Computed values

| crystal | symmetry | case | theory | remark | result |
|---|---|---|---|---|---|
| SrNb2O6 | C2/m | electron transport | HSE06 + SOC | - | thermoelectric power at 900 K and a carrier density of 1e+18 cm⁻³ -720 μV K⁻¹; thermoelectric power at 900 K and a carrier density of 1e+19 cm⁻³ -522 μV K⁻¹; thermoelectric power at 900 K and a carrier density of 1e+20 cm⁻³ -326 μV K⁻¹; thermoelectric power at 900 K and a carrier density of 1e+21 cm⁻³ -153 μV K⁻¹ |
| Tl3SbS4 | P-1 | p-type transport | r2SCAN + SOC | - | thermoelectric power at 900 K and a carrier density of 1e+18 cm⁻³ 707 μV K⁻¹; thermoelectric power at 900 K and a carrier density of 1e+19 cm⁻³ 510 μV K⁻¹; thermoelectric power at 900 K and a carrier density of 1e+20 cm⁻³ 312 μV K⁻¹; thermoelectric power at 900 K and a carrier density of 1e+21 cm⁻³ 123 μV K⁻¹ |
| LuAl3C3 | P63/mmc | electron transport | r2SCAN + SOC | The undoped crystal's own electrons and holes change the coefficient by 10 μV/K or more up to 10¹⁹ per cm³ at 600 K and up to 10¹⁹ at 900 K, and the second set's often at heavier doping and lower temperature too. Those values hang on the gap, and on giving electrons and holes the same relaxation time. r2SCAN usually makes a gap too narrow. HSE06 gives these bands a gap of 0.70 eV | thermoelectric power at 900 K and a carrier density of 1e+18 cm⁻³ -102 μV K⁻¹; thermoelectric power at 900 K and a carrier density of 1e+19 cm⁻³ -178 μV K⁻¹; thermoelectric power at 900 K and a carrier density of 1e+20 cm⁻³ -225 μV K⁻¹; thermoelectric power at 900 K and a carrier density of 1e+21 cm⁻³ -85 μV K⁻¹ |
| KIO4 | I41/a | electron transport | r2SCAN + SOC | - | thermoelectric power at 900 K and a carrier density of 1e+18 cm⁻³ -602 μV K⁻¹; thermoelectric power at 900 K and a carrier density of 1e+19 cm⁻³ -404 μV K⁻¹; thermoelectric power at 900 K and a carrier density of 1e+20 cm⁻³ -214 μV K⁻¹; thermoelectric power at 900 K and a carrier density of 1e+21 cm⁻³ -71 μV K⁻¹ |
| AgCuIn2Se4 | I-42m | electrons | r2SCAN + SOC | The undoped crystal's own electrons and holes change the coefficient by 10 μV/K or more up to 10¹⁸ per cm³ at 300 K, up to 10¹⁹ at 600 K and up to 10¹⁹ at 900 K, and the second set's often at heavier doping and lower temperature too. Those values hang on the gap, and on giving electrons and holes the same relaxation time. r2SCAN usually makes a gap too narrow. HSE06 gives these bands a gap of 0.59 eV | thermoelectric power at 900 K and a carrier density of 1e+18 cm⁻³ -59 μV K⁻¹; thermoelectric power at 900 K and a carrier density of 1e+19 cm⁻³ -82 μV K⁻¹ |
| Si2(CN2)N2 | Aea2 | p-type transport | HSE06 + SOC | - | thermoelectric power at 900 K and a carrier density of 1e+18 cm⁻³ 854 μV K⁻¹; thermoelectric power at 900 K and a carrier density of 1e+19 cm⁻³ 656 μV K⁻¹; thermoelectric power at 900 K and a carrier density of 1e+20 cm⁻³ 458 μV K⁻¹; thermoelectric power at 900 K and a carrier density of 1e+21 cm⁻³ 262 μV K⁻¹ |
| SnS | P-1 | holes | r2SCAN + SOC | The undoped crystal's own electrons and holes change the coefficient by 10 μV/K or more up to 10¹⁸ per cm³ at 900 K, and the second set's often at heavier doping and lower temperature too. Those values hang on the gap, and on giving electrons and holes the same relaxation time. r2SCAN usually makes a gap too narrow. HSE06 gives these bands a gap of 0.99 eV | thermoelectric power at 900 K and a carrier density of 1e+18 cm⁻³ 320 μV K⁻¹; thermoelectric power at 900 K and a carrier density of 1e+19 cm⁻³ 410 μV K⁻¹; thermoelectric power at 900 K and a carrier density of 1e+20 cm⁻³ 228 μV K⁻¹; thermoelectric power at 900 K and a carrier density of 1e+21 cm⁻³ 88 μV K⁻¹ |
| ordered In2Se0.5S2.5 | Pmmn | electron transport | HSE06 + SOC | - | thermoelectric power at 900 K and a carrier density of 1e+18 cm⁻³ -400 μV K⁻¹; thermoelectric power at 900 K and a carrier density of 1e+19 cm⁻³ -211 μV K⁻¹; thermoelectric power at 900 K and a carrier density of 1e+20 cm⁻³ -77 μV K⁻¹ |